Calculated properties

Compound; Space group; Theory; Result
As1 Be1 Li1 O4; I-4; r²SCAN shifted to the HSE06 gap; "lowest photon energy with direct absorption coefficient α_dir ≥ 1 μm⁻¹ 6.89 eV; theoretical absorption onset energy minus bandgap 0.27 eV; lowest photon energy with direct absorption coefficient α_dir ≥ 10 μm⁻¹ 7.27 eV; direct contribution to the absorption coefficient at 589 nm 0.00 per μm; η_max of an ideal 0.5 μm thick solar cell (direct transitions only) 0.0 %"
RuAu2Zn5; I4/mmm; r²SCAN; "unscreened Drude ħω_p 5.15 eV; lowest principal unscreened plasma frequency 3.57 eV; first (lowest) plasmon energy 13.47 eV; solar absorptance of an opaque sample 41 %; luminous transmittance T_lum for a 10 nm thin film 26 %; width of the photon-energy range with hyperbolic dispersion 0.06 eV"